Ca2TlN (Cmcm) was studied in r2SCAN, where its NN Ca–N separation equals 2.36 Å and its minimum Tl–Tl interatomic distance equals 3.04 Å.

H6TeO6 (P21/c) was studied in r2SCAN+rVV10 shifted to the HSE06 gap, where its long-wavelength index of refraction equals 1.60, its ε∞ equals 2.58, its real refractive index (589 nm) equals 1.62, its Δn(λ → ∞) equals 0.034, its optical anisotropy Δn (589 nm) equals 0.034 and its Abbe's number equals 60.

Within r2SCAN+U, Mn2AlO6 (P-31m, #162) is found to have an ε2 at 3 eV excluding the intraband (Drude) term of 3.0 and an ε2 at 5 eV excluding the intraband (Drude) term of 8.0.

Li2YUF8 (I-4, #82) was studied in r2SCAN+U, where its me* equals 14.00 m_0.

Within r2SCAN, CoRuZnGa (I-4m2) is found to have a reflectance at 450 nm of 47 %, a reflectance at 550 nm of 54 %, a reflectance at 633 nm of 60 % and a reflectance at 650 nm of 61 %.

Ca2Pd4AlSi3 (P-4m2, #115) was studied in r2SCAN, where its hyperbolic window width equals 0.00 eV and its interband ε2 averaged over 800–2500 nm equals 38.

BiNb2O6 (C2/m, #12) was studied in r2SCAN, where its net magnetic moment μ equals 0.0 Bohr magnetons per atom.

Within r2SCAN+rVV10, CsRb2Cu3As2 (R-3m) is found to have a NN Cu–As separation of 2.33 Å, a NN Rb–As separation of 3.47 Å and a NN Cs–Rb separation of 3.82 Å.

Within r2SCAN+rVV10, TlCuOsCl6 (C2, #5) is found to have a Bader volume averaged over Tl sites of 32.6 Å3, a Bader volume averaged over Cu sites of 11.3 Å3, a Bader volume averaged over Os sites of 14.2 Å3 and a Bader volume averaged over Cl sites of 28.0 Å3.

AlVAsO6 (P42nm, #102) was studied in r2SCAN+U, where its hole effective mass in the ab plane equals 12 m_0 and its m*h,∥c equals 10 m_0.

Sn3Te2Se (Immm, #71) was studied in HSE06, where its calculated band gap Eg equals 0.0 eV.

ZrPtIn (P-62m, #189) was studied in r2SCAN, where its E_form equals -0.9 eV per atom.